Computed values

1. hydroxylated monoclinic ZrO2(001), with 7.5 bridging OH per nm², Zr atom (in C9H17N2Zr; bonded to 2 N and 5 C, and to 3 O of the surface) of the adsorbed product of the step O-H* + ZrCp(NMe2)3 → O-Zr(C5H5)(NMe2)2* + HNMe2, coverage 0.93 per nm²: r2SCAN ΔSCF on r2SCAN+rVV10 geometries (remark: not checked against measurements; the product may have lower forms; less sure for a transition metal in a compound) core-electron binding-energy shift, Zr 3d5/2, relative to Zr bonded to 3 N and 5 C in ZrCp(NMe2)3 gas 0.58 eV, initial-state part of the Zr 3d5/2 shift (relative to Zr bonded to 3 N and 5 C in gaseous ZrCp(NMe2)3) 1.55 eV, final-state (screening) part of the Zr 3d5/2 shift (relative to Zr bonded to 3 N and 5 C in gaseous ZrCp(NMe2)3) -0.97 eV
2. gas-phase dissociative electron attachment e⁻ + SnCl2(NMe2) → SnCl(NMe2)⁻ + Cl: CCSD(T)//ωB97X-D3(BJ) (remark: not checked against measurements) 0 K thermochemical threshold energy 1.23 eV
3. gaseous Mo(NtBu)2Me2, name: bis(tert-butylimido)dimethylmolybdenum: binary-encounter-Bethe (BEB) theory on G0W0 levels//ωB97X-D3(BJ) (remark: not checked against measurements) peak total electron-impact ionisation cross-section 40.8 Å², incident electron energy at maximum ionization cross section 72 eV
4. an O vacancy in amorphous In-Ta oxide (In:Ta = 5:1), mean over sites: HISS (remark: a learned potential made the glass; leaves out levels buried in the valence band, so may be too shallow; some of its traps are shallow in r2SCAN, and may ionise in a larger cell) position of the filled Kohn-Sham defect state relative to the CBM, q = 0 -1.72 eV
5. (010) 180° domain wall in orthorhombic Pca21 Hf0.982Si0.018O2, inverted tetragonal order, polar layers lined up across the wall, wall region of Pbca type, single disorder realization, 168 sites: r2SCAN on r2SCAN+rVV10 geometries (remark: not checked against measurements) E_DW -21 mJ/m²
6. clean silicon (001) 2×1 surface under an equibiaxial in-plane strain of +1.5%, reaction SiH3CH3(g) → SiH2CH3* + H* (dissociative adsorption) at the two atoms of one dimer (bare Si and bare Si), slab model with a 2.44 nm² lateral cell: transition-state theory on rev-vdW-DF2//r2SCAN+rVV10 (remark: r2SCAN+rVV10 missed its lab check on barriers) log10 k_ads→TS (k in s⁻¹) at 400 °C 9.5, log10 k_ads→TS (k in s⁻¹) at 600 °C 10.1
7. H2 adsorbed on Si-terminated C54-TiSi2(111) precovered with 10.3 Cl per nm², 1.36 nm² cell: rev-vdW-DF2 (remark: the surface itself rearranges; the layer rearranges into a lower form than its reference; an adsorbed state may be short-lived; the layer has a lower arrangement that the search missed; may include a further rebuilding of the surface) r(H–H) within the adsorbate 0.75 angstrom
8. 4H-SiC [P63mc], B on C's site next to a vacancy of Si, on the hexagonal site of Si and the quasi-cubic site of C, net spin 1 μB at charge 0 and 2 μB at charge -1, in a metastable form at charge 0: HISS (remark: the same atoms are lower as another defect; may be a broken-symmetry spin state; such values missed their lab check) free-to-bound emission linewidth at 0 K (electron capture in charge state 0) 0.33 eV, PL FWHM (0 K, hole capture, initial charge -1) 0.34 eV
9. elementary step HCO* → CH* + O* on the Si-terminated (110) surface of Mo3Si at a preadsorbed Si coverage of 17.7 nm⁻², slab area 1.35 × 10⁻¹⁴ cm² per cell: harmonic transition-state theory on rev-vdW-DF2 (remark: this method missed its lab check on clean surfaces' barriers; the surface itself rearranges; an adsorbed state may be short-lived; the search may have missed a lower arrangement of the layer) log10(k_rev/s⁻¹) at 300 °C, per site at unit coverages -5.9
10. Al-site Si near the a-Al2O3/a-SiO2 interface, 4.9 Å into the amorphous Al2O3 from interface 2, at a site bonded to 5 O, Fermi level at the VBM of amorphous Al2O3, against Si and fcc Al: HSE06 (remark: one site in one model; includes a wider rearrangement of the stack; a hybrid's energy for a metal is a doubtful reference; not checked against measurements) defect formation energy E_f for q = +1 -1.63 eV, defect formation energy E_f for q = 0 3.55 eV
11. sapphire (Al2O3), Ge_Al-Ge_Al complex, charge -1, spin 1/2, about C1 symmetry, nucleus: Ge with 6 O at 1.90 to 2.14 Å, part of the defect and with the most spin: r2SCAN on HSE06 geometries (remark: this charge is never the stable one) e²qQ/h of ⁷³Ge 35.0 MHz, spin-up minus spin-down electron count in the atom's Voronoi cell 0.402 electrons
12. zinc-blende InAs [F-43m, no. 216], H_As, neutral, off-site H, vacancy–interstitial-like, defect concentration 1×10²⁰ cm⁻³: r2SCAN + T-matrix and Boltzmann transport (remark: this method missed its lab check; the host's gap nearly or wholly closes in this functional) lattice thermal conductivity at room temperature with defect scattering from the mass difference only 20.8 W m⁻¹ K⁻¹, κ_lat at room temperature with the defect modeled as a pure force-constant perturbation 9.15 W m⁻¹ K⁻¹
13. amorphous In-Ga oxide (In:Ga = 1:2), O atom (of those within 4 Å) whose 1s level changes most at an O vacancy holding one H (charge +1): LAK ΔSCF on r2SCAN geometries (remark: not checked against measurements; a learned potential made the glass; without the cell's charged background, about 0.2 eV higher per unit of positive charge; some sites aren't minima in HSE06; some sites include a lasting rearrangement of the glass) chemical shift of the O 1s binding energy with respect to its average in the defect-free film, averaged over the 11 O atoms bound to 1 In and 2 Ga 0.24 eV
14. GeAsSe [Pnna, no. 52], B_i, using elemental reference phases for the atomic chemical potentials: HSE06 (remark: a lower state may be missing; the guest may have taken a host atom's site; not checked against measurements) ΔH_f (E_F = E_VBM + E_g/2) 2.03 eV
15. (-111) facet of monoclinic HfO2, bare before replacement of O by 2 F at 3.1 nm⁻², recoil ejection of Hf from the surface, kick along the outward normal to the Hf atom, which has 4 Hf-O and 3 Hf-F bonds to the surface and lies 1.78 Å below the highest atom, 1.31 nm² cell at 0 K, one trajectory after a recoil of 23.71 eV, the departing fragment being the kicked atoms with any ligands that hung on them, less any that have broken away: r2SCAN molecular dynamics vertical rise of the escaping fragment at 120.14 fs 3.50 angstrom, vertical rise of the escaping fragment at 169.47 fs 4.01 angstrom, vertical rise of the escaping fragment at 212.8 fs 4.51 angstrom, vertical rise of the escaping fragment at 254.72 fs 5.01 angstrom
16. non-crystalline Ga-Zn oxide of metal composition Ga:Zn = 1:1, nearest metal to an H on metal at an O vacancy holding one H (charge -1; with two electrons trapped on metals): LAK ΔSCF on r2SCAN geometries (remark: not checked against measurements; a learned potential made the glass; without the cell's charged background, about 0.2 eV higher per unit of positive charge; some sites may ionize in a larger cell; some sites include a lasting rearrangement of the glass) average Ga 2p chemical shift at 11 gallium sites from the mean gallium binding energy in the defect-free film -0.10 eV, Ga 2p binding energy minus its mean value in the defect-free film (minimum over 11 Ga sites) -0.59 eV, E_b(Ga 2p, highest of 11 Ga sites) − E_b(Ga 2p, defect-free film mean) 0.55 eV
17. elementary step Ni(CO)4* → Ni(CO)3* + CO* on NiAl(110) (Al/Ni termination) precovered with 5.3 CH3 per nm², slab area 0.94 × 10⁻¹⁴ cm² per cell: harmonic transition-state theory on RPBE//rev-vdW-DF2 (remark: any barrier to entering the layer is left out; may be too fast, as any rise to the separated fragments isn't counted) log₁₀ of the reaction probability per gas-surface collision at 300 °C, without blocking by the layer -10.9
18. pre-reaction complex of the gas-phase protolysis MoF5 + N2H4 → Mo(NH2NH)F4 + HF, doublet state: ωB97X-D3(BJ) entropy minus the summed entropies of the isolated reactants, all at 1 bar and 298 K -162.1 J/(mol K), overall charge on the first reactant's atoms by Hirshfeld (stockholder) partitioning -0.28 e, α minus β electron population on the first reactant's atoms 0.99
19. MoC [P-6m2, no. 187], vacancy-mediated migration of Y, on the Mo sublattice, in a pair with one Mo vacancy: RPBE on r2SCAN geometries (remark: not checked against measurements) solute–vacancy binding energy (positive = attractive) 1.27 eV
20. unfunctionalized hexagonal La2O3(0001), reaction LaCl3* + CO(g) → LaCl3(CO)* at a top La atom (originally bonded to 6 O), periodic surface cell, 1.20 nm² in area: r2SCAN+rVV10 (remark: not checked against measurements; a state may be metastable) reaction energy ΔE for taking up the ligand -0.07 eV
21. bare InP(110), band of the antisymmetric C-H stretch of CH3 bonded to Si (6 modes per cell) at the reacting site after the step SiMe3(NMe2) → SiMe3* + NMe2*, 1.5 nm² cell: r2SCAN+rVV10 (remark: the product may have lower forms) harmonic wavenumber of the lowest mode in the band 3066 1/cm, harmonic wavenumber of the highest mode in the band 3114 1/cm, harmonic frequency ω seen with the IR field perpendicular to the surface plane 3079 1/cm, harmonic frequency for in-plane polarization 3089 1/cm
22. amorphous InGaZnO_x (In/Ga/Zn molar ratio 2/3/1), O atom (bonded to 2 Ga and 1 Zn; 2.91 Å from the defect) at an O vacancy with one H 2.5 Å away (charge -1; as H on metal; the missing O was bonded to 2 Ga and 1 Zn; the metals nearest to the vacant site are Ga at 1.4 Å, Zn at 1.6 Å, Ga at 2.9 Å, Ga at 3.4 Å and Zn at 3.4 Å): r2SCAN (remark: not checked against measurements; a learned potential made the glass; metals trap two of the electrons, and in HSE06 such forms are almost never as stable as charge +1; without the cell's charged background, about 0.2 eV higher per unit of positive charge; with the core hole its sign may differ) initial-state contribution to the O 1s binding energy shift from the average over O atoms in the defect-free film 0.42 eV, initial-state chemical shift of the O 1s XPS binding energy from the same atom's defect-free value -0.16 eV
23. vacancy on the Si site near the interface of HfO2/SiO2 on Si0.75Ge0.25(001) pseudomorphic to Si, Si0.75Ge0.25 side of interface 4 (lower (001) face, against SiO2), 3.1 Å deep, coordinated by 2 Ge + 2 Si: TASK (remark: one site in one model; a nearby site is lower; a lower state of another sort isn't counted; not converged with the cell's size; the same calculation in HSE06 missed its lab check) thermodynamic charge-state transition energy (0/-1) from the valence band top of Si0.75Ge0.25 0.14 eV
24. cubic Y2O3 [Ia-3, no. 206], Ca_Y-H_i complex, charge 0, C1 symmetry, local vibrational mode: the highest of 3, mainly a stretch of O-H: HSE06 at r2SCAN's lattice harmonic frequency ω 3510 1/cm
25. glassy Sc2O3, reaction Sc-O + HF → Sc-F + H-O of one molecule with one Sc-O bond, average of 3 typical bonds: rev-vdW-DF2 on r2SCAN+rVV10 geometries (remark: the same calculation in r2SCAN+rVV10 missed its lab check on reaction energies; a learned potential made the glass; the search is unsure in glasses with a metal; many such bonds gave no path; at some sites the attacked bond doesn't fully break; at some sites it includes a lasting rearrangement of the glass) Δ_rE relative to the infinitely separated molecule and glass, negative if exoergic -0.09 eV
26. H interstitial defect in the vicinity of the orthorhombic HfO2(100)/a-Al2O3 interface, z = 3.5 Å into a-Al2O3 (z = 0 at interface 1), nearest bonded atoms 1 O at q = +1 and 2 Al at q = -1: HSE06 (remark: one site in one model; a metastable level; this method missed its lab check; includes rebonding) optical (0 → -1) transition level above the o-HfO2 VBM 5.18 eV, Franck-Condon shift in the final state of the 0 → -1 charge transition 2.71 eV, optical (-1 → 0) transition level above the o-HfO2 VBM 0.48 eV, Franck-Condon shift in the final state of the -1 → 0 charge transition 1.99 eV, mass-weighted distortion ΔQ (0/-1) 4.2 amu^½ Å
27. interstitial H in the SiO2/Ge(001) interface region, 4.2 Å from interface 2 into the Ge, q = +1: bonded to 2 Ge, q = -1: bonded to 1 Ge: HSE06 (remark: one site in one model; its depth differs with its charge; this method missed its lab check; includes rebonding) vertical (Franck–Condon) transition level from charge state +1 to 0, above E_V of Ge 0.64 eV, Franck-Condon shift in the final state of the +1 → 0 charge transition 0.24 eV, vertical (Franck–Condon) transition level from charge state 0 to +1, above E_V of Ge 0.27 eV, Franck-Condon shift in the final state of the 0 → +1 charge transition 0.13 eV, mass-weighted distortion ΔQ (+1/0) 9.0 amu^½ Å
28. wurtzite ZnO(10-10) fluorinated to 11.9 F/nm², C atom (bonded to O and 2 C; one of 2 alike) of intact adsorbed hexafluoroacetylacetone (enol), adsorbate coverage of 0.75 per nm²: r2SCAN+rVV10 (remark: the surface is metastable, as it has a lower form; at best metastable, as a reacted form is lower; a bond of the surface opens) internuclear distance of the carbon-oxygen bond 1.26 angstrom, shortest C–C bond length 1.40 angstrom, maximum C–C bond length 1.54 angstrom, height above the topmost non-hydrogen atom of the adsorbate-free surface 1.8 angstrom
29. isolated slab with 6 metal-atom layers built from bulk P21/c ZrO2 in the (001) orientation, p(2×1), clean surfaces, 2 Sc on Zr sites plus 1 O vacancy per 54 Å², dopants one cation layer below the surface: r2SCAN on r2SCAN+rVV10 geometries (remark: not checked against measurements; includes a move of the O vacancy to the surface) solution energy of scandium for host + bixbyite Sc2O3 → Sc-doped host + monoclinic ZrO2 0.359 eV per Sc, dopant-induced shift in the vacuum-level step ΔE_vac (dopant side minus far side) -1.36 eV
30. CuAu-I ordered InGaAs2 [P-4m2], Pt on Ga's site, an ordered alloy, in its lowest form at each charge: HSE06 (remark: the spin is unsure; not checked against measurements) donor level (1+/0) above E_v 0.12 eV, pressure dependence of the (+1/0) level above E_V, d(E_T − E_V)/dP -7 meV/GPa, pressure derivative of the (+1/0) level depth below the conduction-band minimum 111 meV/GPa
31. α-quartz SiO2 [P3221], vacancy of Si next to interstitial H, net spin 1 μB at charge 0 and 0 μB at charge -1, in a metastable form at charge 0 and -1: DD-r2SCAN (remark: from an extrapolated curve; such barriers missed their lab check, and real ones can be far lower) classical barrier to hole trapping by the defect in charge state -1, from configuration-coordinate curves 1.57 eV
32. amorphous InGaZnO_x (In/Ga/Zn molar ratio 3/1/2), In atom (with a share of the trapped electrons; neighbours O at 2.06, 2.15 and 2.16 Å; nearest metal In at 2.87 Å; 1.28 Å from the defect) at an O vacancy with one H 4.0 Å away (charge -1; as H on metal; the missing O was bonded to 2 In and 2 Zn; the metals nearest to the vacant site are In at 1.3 Å, In at 1.7 Å, In at 2.8 Å, Zn at 3.8 Å and Ga at 3.8 Å): r2SCAN (remark: such values missed their lab check, which had only other elements; a learned potential made the glass; metals trap two of the electrons, and in HSE06 such forms are almost never as stable as charge +1) ¹¹⁵In NQCC (C_Q) 379 MHz, electric-field-gradient (EFG) asymmetry η 0.51